First-principles data

the Ti5CN4 (110) surface [I4/mmm] (8.4 Å slab) was studied in rMS-RPBEl (remark: doubtful: it includes the strain energy of another functional's geometry), where its surface formation energy equals 1.3 J/m2.